Calculated properties

crystal & space group & system & theory & remark & result \\
\hline
TaPt8 & I4/mmm & +1.6% uniaxial strain along [100] & DFT (LDA) & - & theoretical E_g 0.00 eV \\
TaNb6Ag & Pm-3 & - & DFT-PBEsol & - & longitudinal acoustic velocity (polycrystalline average) 5.116 km/s; transverse acoustic velocity v_T in polycrystalline form 2.391 km/s; θ_D^el 307.8 K \\
BaLaRuO4 & I4mm & - & DFT (r2SCAN) & without LO-TO splitting & highest phonon wavenumber at q = 0 (without LO–TO splitting) 611 cm-1 \\
Co4Ni2Pt3 & C2/m & - & SOGGA11 & - & net magnetic moment μ 1.03 Bohr magnetons per atom \\
La4Mg3Ga & R-3m & at 1 GPa & DFT (r2SCAN) & - & theoretical E_g 0.00 eV \\
Co7Ge & Fm-3m & - & DFT-PBEsol & - & DOS near E_F (about ±0.2 eV) 1.281 states/eV per atom; spin polarisation in the vicinity of the Fermi level -65.88 %; G_H 91.36 GPa; polycrystalline Young's modulus (Hill) 242.7 GPa; second-order elastic constant C11 304.7 GPa; second-order elastic constant C12 200.3 GPa \\
Mg2STe & P3m1 & - & DFT (r2SCAN) & - & density 3.117 g/cm³; mean nearest-neighbor separation 2.537 Å; a-axis length 4.286 Å; lattice parameter c 6.974 Å; d_min(Mg–any atom) 2.441 Å \\
InGa3Te3Se & P3m1 & - & r²SCAN+D3(BJ) & - & a-axis length 4.059 Å; lattice parameter c 16.98 Å; density 5.386 g/cm³; mean nearest-neighbor separation 2.588 Å; shortest Se–neighbor distance in the first coordination shell 2.652 Å; maximum first-shell bond length around selenium 2.652 Å \\